Calculated properties

When the band of the bend of CH bonded to C and Si (the highest in wavenumber of 3 such; one mode per cell) at the reacting site after the step C2H2(g) → C2H2* (at the two atoms of one dimer (bare Si and bare Si)) on Si(001)-2×1 with all other surface sites capped by H (2.4 nm² cell) is calculated with PBEsol (remark: not checked against measurements; the product may have lower forms), the per-cell infrared absorption intensity for light polarized normal to the surface is 0.0 km/mol.
We ran r²SCAN+rVV10 on one H2 molecule in Si27C18O45H54 model of organosilicate glass (SiCOH) with a methyl-to-silicon ratio of 2:3 (at one cell's bottleneck, in a ring of 13 Si and 13 O atoms, centred 1.39 Å from the nearest atom of the undisturbed glass, closest contact H to H 2.20 Å, at the transition state) (remark: the glass is a bond-switching model) and found that its atoms-in-molecules (AIM) net molecular charge is 0.00 e, its guest molecule bond length is 0.743 Å, its displacement of the most displaced atom of the amorphous host is 1.44 Å and its distortion energy of the glass matrix is 0.15 eV.